Calculated properties

the reaction SiH3CH3* → CH3* + SiH3* on Si-terminated NbSi2(10-12) precovered with 5.2 I per nm², 1.53 nm² cell
functional: harmonic transition-state theory on rev-vdW-DF2
remark: this method missed its lab check on clean surfaces' barriers; the layer rearranges into a higher form than its reference, and a lower one may exist; an adsorbed state may be short-lived; the surface itself rearranges; a lower path, on which other bonds change too, may exist
log10 of the reverse reaction rate per site in s⁻¹ at unit coverages and 300 °C: -9.2